- hexagonal WMoSe2Te2 (space group P-6m2), -1.5% biaxial strain in the (0001) plane: SevenNet-0+D3(BJ) (machine-learned potential) cell volume per atom 22 Å³/atom
- orthorhombic V2Mo2Ge3Si5 (space group Amm2), on the lattice of Nb2Mo2Ge3Si5: LDA (VWN) DOS within ~0.4 eV of EF 0.389 states/eV per atom